DFT results

At the r²SCAN + spin-orbit coupling level, Ba3Bi2 intermetallic (P-3m1, No. 164) shows a valence-band spin splitting of 0.00 meV, a k-linear spin-splitting coefficient of the valence band of 0.00 eV Å, a conduction-band spin splitting of 0.00 meV and a conduction-band spin-splitting constant α of 0.00 eV Å.
At the r²SCAN + spin-orbit coupling level, Rb4Au2AsP (Amm2) shows a valence-band spin splitting of 0.00 meV and a conduction-band spin splitting of 0.00 meV.
At the r²SCAN + spin-orbit coupling level, C8H16CuIN2 (C2221, No. 20) shows a valence-band spin splitting of 0.00 meV and a conduction-band spin splitting of 0.00 meV.
According to r²SCAN + spin-orbit coupling, AsGaSeSi (P3m1, No. 156) has a valence-band spin splitting of 0.00 meV, a k-linear spin-splitting coefficient of the valence band of 0.08 eV Å, a conduction-band spin splitting of 0.00 meV and a conduction-band spin-splitting constant α of 0.17 eV Å.